According to r2SCAN, the magnesium manganese telluride MgMnTe$_2$ (P4/nmm) has a density of 4.84 g/cm³, an energy above competing phases of 75 meV/atom and a cohesive energy of 3.12 eV/atom.
According to r2SCAN+rVV10, MnRhPt2 (P4/mmm) has a density of 15.83 g/cm³, an energy above competing phases of 9 meV/atom, a cohesive energy of 5.82 eV/atom and a states at Fermi level of 0.75 per eV per atom.
According to r2SCAN+rVV10, CeCI (C2/m) has a density of 5.82 g/cm³, an energy above competing phases of 4 meV/atom and a cohesive energy of 5.54 eV/atom.
According to r2SCAN+D4, BF$_3$ (P4$_1$2$_1$2) has a density of 2.15 g/cm³. As measured, BF3 (phase not stated) has a density of 1.87 g/cm³ (143 K, solid, relative density).
At the r2SCAN+U level, the sodium iron chromium oxide NaFeCr$_2$O$_8$ (C2/m) shows a density of 3.22 g/cm³ and an energy above competing phases of -27 meV/atom.
At the r2SCAN+rVV10 level, Ag2S4O13 (P1) shows a density of 3.62 g/cm³, an energy above competing phases of 8 meV/atom and a cohesive energy of 4.06 eV/atom.
At the PBE level, pyrite-type PdAs$_2$ shows a density of 7.60 g/cm³, an energy above competing phases of -76 meV/atom, a cohesive energy of 3.54 eV/atom and a states at Fermi level of 0.21 per eV per atom. In the lab, it shows a density of 7.93 g/cm³ (pyrite, single crystal, calculated from the measured unit cell).
According to PBE, rock-salt CdS has a density of 5.78 g/cm³, an energy above competing phases of 136 meV/atom and a cohesive energy of 2.43 eV/atom. Experiment gives CdS (P63mc) a cohesive energy of 538 kJ/mol (heats of formation). Experiment gives CdS (phase not stated) a density of 4.82 g/cm³ (single crystal, hexagonal, class 6mm).
According to r2SCAN+rVV10, CrSeI (P63mc) has a density of 5.51 g/cm³, an energy above competing phases of 47 meV/atom and a cohesive energy of 3.34 eV/atom.
According to r2SCAN, the lutetium magnesium gallium oxide LuMgGaO$_4$ (R3m) has a density of 6.63 g/cm³, an energy above competing phases of 37 meV/atom and a cohesive energy of 5.85 eV/atom.
At the r2SCAN+U level, CoAl(BO$_3$)$_2$ (R-3) shows a density of 4.28 g/cm³ and an energy above competing phases of 29 meV/atom.
At the r2SCAN level, the potassium copper telluride KCuTe (P6$_3$/mmc) shows a density of 4.44 g/cm³, an energy above competing phases of -15 meV/atom and a cohesive energy of 3.04 eV/atom.
At the r2SCAN level, the molybdenum nickel phosphide MoNiP (P-62m) shows a density of 8.47 g/cm³, an energy above competing phases of -46 meV/atom, a cohesive energy of 5.14 eV/atom and a states at Fermi level of 0.79 per eV per atom. Measurements on MoNiP (P-62m) find a density of 8.26 g/cm³ (ordered Fe2P (C22) type, measured density).
According to r2SCAN+U, LiMn$_3$O$_3$F (Amm2) has a density of 3.86 g/cm³.
According to r2SCAN, the magnesium osmium oxide MgOs$_2$O$_6$ (P312) has a density of 9.00 g/cm³, an energy above competing phases of 55 meV/atom, a cohesive energy of 5.41 eV/atom and a states at Fermi level of 0.05 per eV per atom.
According to r2SCAN, the cesium magnesium bromide Cs$_2$MgBr$_4$ (P2$_1$/m) has a density of 3.55 g/cm³, an energy above competing phases of 11 meV/atom and a cohesive energy of 3.13 eV/atom.
At the r2SCAN level, gamma-TeO$_2$ (P2$_1$2$_1$2$_1$) shows a density of 5.57 g/cm³, an energy above competing phases of -64 meV/atom and a cohesive energy of 3.71 eV/atom. As measured, TeO2 (P41212) has a cohesive energy of 3.57 eV per atom (heats of formation). As measured, TeO2 (paratellurite, P41212) has a density of 5.9 g/cm³ (single crystal, 293 K).
According to PBE, VO(SO$_4$) (P4/n) has a density of 2.74 g/cm³, an energy above competing phases of 29 meV/atom and a cohesive energy of 5.13 eV/atom. In the lab, VO(SO4) (α, P4/n) shows a density of 3.36 g/cm³ (powder, X-ray density).
At the r2SCAN+rVV10 level, ordered Hg$_{0.5}$Cd$_{0.5}$Te (P2$_1$2$_1$2$_1$) shows a density of 7.04 g/cm³ and an energy above competing phases of 38 meV/atom.
At the r2SCAN level, CaEu$_4$Br$_4$F$_6$ (P-3m1) shows a density of 5.12 g/cm³, an energy above competing phases of 116 meV/atom and a cohesive energy of 4.79 eV/atom.
At the r2SCAN level, MnCrO2 (C2/c) shows a density of 5.46 g/cm³, an energy above competing phases of 292 meV/atom and a cohesive energy of 4.86 eV/atom.
According to r2SCAN, LiBF$_4$ (I4$_1$/amd) has a density of 2.72 g/cm³, an energy above competing phases of 31 meV/atom and a cohesive energy of 5.02 eV/atom. Experiment gives LiBF4 (orthorhombic) a density of 1.967 g/cm³.
According to PBE, intermetallic CoPt (P6$_3$/mmc) has a density of 15.45 g/cm³, an energy above competing phases of 62 meV/atom, a cohesive energy of 5.30 eV/atom and a states at Fermi level of 1.09 per eV per atom. In experiments on CoPt (P4/mmm), the density is 15.7 g/cm³ (permanent-magnet alloy, 76.7 wt% Pt).
At the r2SCAN level, the titanium chromium phosphide TiCrP (Pnma) shows a density of 5.43 g/cm³, an energy above competing phases of -68 meV/atom, a cohesive energy of 4.80 eV/atom and a states at Fermi level of 0.27 per eV per atom.
At the r2SCAN+U level, Rb$_2$MnCl$_2$F$_4$ (I4/mmm) shows a density of 3.44 g/cm³ and an energy above competing phases of 23 meV/atom.
At the r2SCAN level, inverse spinel Mg$_2$TiO$_4$ (Imma) shows a density of 3.56 g/cm³, an energy above competing phases of 26 meV/atom and a cohesive energy of 5.92 eV/atom. Experimentally, Mg2TiO4 (Fd-3m) has a density of 3.53 g/cm³ (298 K).
According to PBE, intermetallic CaMgNiSn (F-43m) has a density of 5.07 g/cm³, an energy above competing phases of 272 meV/atom, a cohesive energy of 3.02 eV/atom and a states at Fermi level of 0.32 per eV per atom.
At the r2SCAN+U+rVV10 level, the potassium lithium iron chloride K$_2$LiFeCl$_6$ (P2$_1$/c) shows a density of 2.54 g/cm³.
At the r2SCAN+rVV10 level, KCuBr3 (P21/c) shows a density of 4.17 g/cm³, an energy above competing phases of -3 meV/atom and a cohesive energy of 2.94 eV/atom.
According to PBE, the lithium cobalt oxide Li$_4$CoO$_4$ (Cmcm) has a density of 2.79 g/cm³, an energy above competing phases of 71 meV/atom and a cohesive energy of 4.24 eV/atom.
According to r2SCAN+rVV10, the lithium manganese fluoride Li$_2$MnF$_5$ (C2/c) has a density of 3.31 g/cm³, an energy above competing phases of 2 meV/atom and a cohesive energy of 4.45 eV/atom.
At the r2SCAN+rVV10 level, the strontium lanthanum technetium nitride SrLaTcN$_4$ (Pnma) shows a density of 5.78 g/cm³, an energy above competing phases of 8 meV/atom and a cohesive energy of 5.68 eV/atom.